Simulation summary

Ti2ULi2Se6 (C2/m) by DFT (r2SCAN) → mean Bader basin volume V_Bader of Li 3.9 Å3, mean Bader basin volume V_Bader of U 20.3 Å3, mean Bader basin volume V_Bader of Ti 10.6 Å3, mean Bader basin volume V_Bader of Se 32.6 Å3
GaIn2Cu3Se6 (C2) by DFT (r2SCAN) → mean Bader basin volume V_Bader of Cu 15.5 Å3, mean Bader basin volume V_Bader of In 21.0 Å3, mean Bader basin volume V_Bader of Ga 15.2 Å3, mean Bader basin volume V_Bader of Se 30.0 Å3
RuCaF6 (R-3) by DFT (r2SCAN) → mean Bader basin volume V_Bader of Ca 12.0 Å3, mean Bader basin volume V_Bader of Ru 10.5 Å3, mean Bader basin volume V_Bader of F 16.0 Å3
PuInCaCl6 (P-31c) by r²SCAN+U → mean Bader basin volume V_Bader of Ca 13.3 Å3, mean Bader basin volume V_Bader of In 33.3 Å3, mean Bader basin volume V_Bader of Pu 20.7 Å3, mean Bader basin volume V_Bader of Cl 36.5 Å3
ZrNbHgC (P-3m1) by DFT (r2SCAN) → mean Bader basin volume V_Bader of Zr 13.9 Å3, mean Bader basin volume V_Bader of Nb 14.0 Å3, mean Bader basin volume V_Bader of Hg 26.7 Å3, mean Bader basin volume V_Bader of C 13.1 Å3
silver thioarsenite (C2/c) by DFT (r2SCAN) → mean Bader basin volume V_Bader of Ag 20.7 Å3, mean Bader basin volume V_Bader of As 20.6 Å3, mean Bader basin volume V_Bader of S 23.3 Å3
MoNbC (Fdd2) by DFT (r2SCAN) → mean Bader basin volume V_Bader of Nb 14.0 Å3, mean Bader basin volume V_Bader of Mo 15.2 Å3, mean Bader basin volume V_Bader of C 10.3 Å3
Ga2Mg3Sr3 (Pnma) by DFT (r2SCAN) → mean Bader basin volume V_Bader of Sr 23.9 Å3, mean Bader basin volume V_Bader of Mg 21.6 Å3, mean Bader basin volume V_Bader of Ga 52.9 Å3
Sc2UCa3As6 (C2/m) by DFT (r2SCAN) → mean Bader basin volume V_Bader of Ca 14.0 Å3, mean Bader basin volume V_Bader of U 19.8 Å3, mean Bader basin volume V_Bader of Sc 11.5 Å3, mean Bader basin volume V_Bader of As 33.6 Å3
AgAsTeO6 (P-31c) by DFT (r2SCAN) → mean Bader basin volume V_Bader of Ag 19.0 Å3, mean Bader basin volume V_Bader of As 6.1 Å3, mean Bader basin volume V_Bader of Te 8.9 Å3, mean Bader basin volume V_Bader of O 13.7 Å3
Ba2Pt4Ga3Al (P-4m2) by DFT (r2SCAN) → mean Bader basin volume V_Bader of Ba 23.9 Å3, mean Bader basin volume V_Bader of Pt 27.0 Å3, mean Bader basin volume V_Bader of Ga 15.1 Å3, mean Bader basin volume V_Bader of Al 8.9 Å3
C44H32 (P-1) by r²SCAN+rVV10 → mean Bader basin volume V_Bader of C 10.4 Å3, mean Bader basin volume V_Bader of H 6.8 Å3
SnTiS3 (P21/m) by r²SCAN+rVV10 → mean Bader basin volume V_Bader of Ti 9.2 Å3, mean Bader basin volume V_Bader of Sn 20.2 Å3, mean Bader basin volume V_Bader of S 25.9 Å3
BiPd5Ca2 (I4mm) by DFT (r2SCAN) → mean Bader basin volume V_Bader of Ca 12.2 Å3, mean Bader basin volume V_Bader of Pd 20.7 Å3, mean Bader basin volume V_Bader of Bi 23.5 Å3
silicon tetrafluoride (I-43m) by r²SCAN+rVV10 → mean Bader basin volume V_Bader of Si 2.6 Å3, mean Bader basin volume V_Bader of F 16.7 Å3
antimony thiophosphate (P-1) by r²SCAN+rVV10 → mean Bader basin volume V_Bader of Sb 22.2 Å3, mean Bader basin volume V_Bader of P 10.0 Å3, mean Bader basin volume V_Bader of S 30.1 Å3
Ag2BaAsTe4 (I222) by r²SCAN+rVV10 → mean Bader basin volume V_Bader of Ag 23.6 Å3, mean Bader basin volume V_Bader of Ba 28.4 Å3, mean Bader basin volume V_Bader of As 22.8 Å3, mean Bader basin volume V_Bader of Te 39.4 Å3
HgCsBr3 (Pm-3m) by r²SCAN+rVV10 → mean Bader basin volume V_Bader of Cs 39.9 Å3, mean Bader basin volume V_Bader of Hg 20.5 Å3, mean Bader basin volume V_Bader of Br 36.9 Å3
InKRb2H6 (Fm-3m) by DFT (r2SCAN) → mean Bader basin volume V_Bader of Rb 29.3 Å3, mean Bader basin volume V_Bader of K 20.9 Å3, mean Bader basin volume V_Bader of In 17.5 Å3, mean Bader basin volume V_Bader of H 14.0 Å3
RuBi12O20 (I23) by DFT (r2SCAN) → mean Bader basin volume V_Bader of Bi 19.9 Å3, mean Bader basin volume V_Bader of Ru 13.4 Å3, mean Bader basin volume V_Bader of O 14.2 Å3
Al3AgNi2 (P4/mmm) by DFT (r2SCAN) → mean Bader basin volume V_Bader of Ni 18.6 Å3, mean Bader basin volume V_Bader of Ag 20.1 Å3, mean Bader basin volume V_Bader of Al 7.3 Å3
CeFeSiN (P4/nmm) by DFT (r2SCAN) → mean Bader basin volume V_Bader of Ce 18.4 Å3, mean Bader basin volume V_Bader of Fe 13.1 Å3, mean Bader basin volume V_Bader of Si 13.4 Å3, mean Bader basin volume V_Bader of N 14.7 Å3
CaSrAs2O7 (P-1) by DFT (r2SCAN) → mean Bader basin volume V_Bader of Sr 17.2 Å3, mean Bader basin volume V_Bader of Ca 11.9 Å3, mean Bader basin volume V_Bader of As 7.7 Å3, mean Bader basin volume V_Bader of O 15.7 Å3
TaNbMnFe (F-43m) by DFT (r2SCAN) → mean Bader basin volume V_Bader of Ta 15.0 Å3, mean Bader basin volume V_Bader of Nb 14.0 Å3, mean Bader basin volume V_Bader of Mn 14.2 Å3, mean Bader basin volume V_Bader of Fe 13.9 Å3
Ta6InCl18 (R-3) by DFT (r2SCAN) → mean Bader basin volume V_Bader of In 14.1 Å3, mean Bader basin volume V_Bader of Ta 13.7 Å3, mean Bader basin volume V_Bader of Cl 27.3 Å3
NiScBC (P4/nmm) by DFT (r2SCAN) → mean Bader basin volume V_Bader of Sc 9.5 Å3, mean Bader basin volume V_Bader of Ni 11.4 Å3, mean Bader basin volume V_Bader of B 6.2 Å3, mean Bader basin volume V_Bader of C 15.4 Å3
GaSr5Ge2 (I4/mcm) by DFT (r2SCAN) → mean Bader basin volume V_Bader of Sr 24.7 Å3, mean Bader basin volume V_Bader of Ga 65.0 Å3, mean Bader basin volume V_Bader of Ge 42.0 Å3
AuPd8Ba3 (R3m) by DFT (r2SCAN) → mean Bader basin volume V_Bader of Ba 22.5 Å3, mean Bader basin volume V_Bader of Pd 19.5 Å3, mean Bader basin volume V_Bader of Au 23.6 Å3
TiW3 (Fm-3m) by DFT (r2SCAN) → mean Bader basin volume V_Bader of Ti 9.5 Å3, mean Bader basin volume V_Bader of W 17.9 Å3
Cs4UO2(PO4)2 (P42/nmc) by DFT (r2SCAN) → mean Bader basin volume V_Bader of Cs 33.5 Å3, mean Bader basin volume V_Bader of U 15.3 Å3, mean Bader basin volume V_Bader of P 2.9 Å3, mean Bader basin volume V_Bader of O 17.4 Å3
Sc2InS4 (Fd-3m) by DFT (r2SCAN) → mean Bader basin volume V_Bader of Sc 10.4 Å3, mean Bader basin volume V_Bader of In 21.4 Å3, mean Bader basin volume V_Bader of S 29.0 Å3
Ag5Mg4Y (P4/mmm) by DFT (r2SCAN) → mean Bader basin volume V_Bader of Y 16.7 Å3, mean Bader basin volume V_Bader of Mg 6.4 Å3, mean Bader basin volume V_Bader of Ag 29.9 Å3